Calculated properties

formula; symmetry; functional; modulus of rigidity [GPa]; E-modulus [GPa]
Ra8HfZr7O24; I4/mmm; r2SCAN; 101; 250
Sr₃Ir; R-3, no. 148; r2SCAN+rVV10; 6; 16
BaLa₂Te₄; Pnma, no. 62; r2SCAN; 18; 45
Na₂TlGdCl₆; R-3, no. 148; r2SCAN; 8; 21
ErCuAs2; P4/nmm; r2SCAN; 52; 134
Sm8Pd7InSb16; I-4m2; PBEsol; 35; 91
Ti₅Mn₇; P-3m1, no. 164; r2SCAN; 69; 151
MgRuSb; F-43m, no. 216; r2SCAN+rVV10; 36; 98
LaNi₂In; Pmma, no. 51; r2SCAN; 28; 76
In₆WO₁₂; R-3, no. 148; r2SCAN+rVV10; 70; 186
Cd₃BeTe₄; P-43m, no. 215; r2SCAN; 18; 48
CoSi₁₅(CN₂)₈N₁₆; P1, no. 1; r2SCAN; 36; 95
LaIn₅; Cmmm, no. 65; r2SCAN+rVV10; 19; 51
BaZr₂F₁₀; C2/c, no. 15; r2SCAN; 16; 42
Nb₃SbTe₃; P6₃/m, no. 176; r2SCAN; 39; 99
K2Ti4O9; C2/m; r2SCAN+rVV10; 41; 106
SrPdCd₄; Cmcm, no. 63; r2SCAN; 16; 42
CaLa₅Sn₃; P6₃/mcm, no. 193; r2SCAN; 25; 63
LiZrGe; P4/nmm, no. 129; r2SCAN; 55; 135
HgZnSeS; R3m, no. 160; r2SCAN+rVV10; 20; 54
DyAg₂In; Fm-3m, no. 225; r2SCAN; 29; 77
GaAlSb₂; I-42d, no. 122; r2SCAN+rVV10; 33; 84
Mg₂₄ZnNi₇O₃₂; Pm-3m, no. 221; r2SCAN+U; 129; 311
CaRh₂Ge₂; I4/mmm, no. 139; LDA; 65; 167